Computed values

Formula  Symmetry  Theory  Refractive index difference ne − no
pyrite-type CdSe2  Pa-3  DFT (PBEsol)  0.000
Ti4Co3IrAs4  P-43m  DFT (PBEsol)  0.000
cubic NaAu3TiTe4  P-43m, No. 215  DFT (PBEsol)  0.000
cubic Mg3BeC2  Pn-3m, No. 224  DFT (PBEsol)  0.000
cubic In6Al2PtO8  Fm-3m, No. 225  DFT (PBEsol)  0.000
cubic Ti4Rh4As3P  P-43m, No. 215  DFT (PBEsol)  0.000
cubic Cd4SeS3  P-43m, No. 215  DFT (PBEsol)  0.000
cubic Mg3BePo4  P-43m, No. 215  DFT (PBEsol)  0.000
cubic Zr4Rh4SbAs3  P-43m, No. 215  GAM  0.000